Computed values

wurtzite AlN, nitrogen-site carbon, orientationally averaged, 1×10²⁰ cm⁻³ defects in the +5 charge state, C displaced on relaxation into an interstitial–vacancy-like pair, without phonon–carrier scattering | HSE06 (partly with r²SCAN force constants) + T-matrix and Boltzmann transport (remark: the same calculation in r2SCAN missed its lab check on dopants that give free carriers; the defect's scattering is probably a little low; the force constants are rough) | κL reduction at 300 K 72 % | added lattice thermal resistivity Δ(1/κL) at 300 K 7.5 m K/kW
4H-SiC, tantalum at an interstitial site, 4H phase, 1 × 10^20 cm^-3 of defects with charge +3, ignoring scattering by free carriers, mean over crystal directions | r²SCAN + T-matrix and Boltzmann transport (remark: this method missed its lab check on dopants that give free carriers; the defect's scattering is probably a little low) | κL reduction at 300 K 77 % | added lattice thermal resistivity Δ(1/κL) at 300 K 7.8 m K/kW